First-principles data

Calculations on interstitial H in amorphous Sn-Zn oxide (Sn:Zn = 1:1) with r2SCAN (remark: a learned potential made the glass; not checked against measurements; the RPA puts such levels lower in energy; some of its traps are shallow in r2SCAN, and may ionise in a larger cell) yield a std. dev. of the charge-state transition level ε(+1/-1) over sites of 0.23 eV and a transition energy E(+1/-1), standard deviation over sites, after any downhill jump in each charge state of 0.23 eV.
With HISS, we obtain for a-In-W-O (In:W = 14:1) containing an H_i defect (remark: a learned potential made the glass; not checked against measurements; single trapped electrons weren't searched, and may be lower in hybrids) a σ[ε(+1/-1)] over sites (q = -1: hydride only) of 0.19 eV.
With HSE06 (relaxed in HSE06), we obtain for a-In-Si-O (In:Si = 14:1) containing an H_i defect (remark: a learned potential made the glass; not checked against measurements; the RPA puts such levels lower in energy) a σ[ε(+1/-1)] over sites (q = -1: hydride only) of 0.16 eV.